Computed values

## Heusler ErPd2Sn, (110) surface, 7.1 Å film
PBEsol+DMFT results
max. long-lived d moment (PM state): 0.010 Bohr magnetons
largest equal-time local magnetic moment of any d shell: 0.732 Bohr magnetons
quasiparticle mass renormalisation: 1.012

## Ca2NiZn7 (C222)
PBEsol+DMFT results
max. long-lived d moment (PM state): 0.060 Bohr magnetons
largest equal-time local magnetic moment of any d shell: 0.888 Bohr magnetons

## tetragonal rutile VO2, O-site S, 1 in 16
PBEsol+DMFT results
max. long-lived d moment (PM state): 1.422 Bohr magnetons
largest equal-time local magnetic moment of any d shell: 1.920 Bohr magnetons

## MgNiN (P4/mmm), (110) surface, 8.8 Å film
PBEsol+DMFT results
max. long-lived d moment (PM state): 0.240 Bohr magnetons
largest equal-time local magnetic moment of any d shell: 1.058 Bohr magnetons
quasiparticle mass renormalisation: 1.666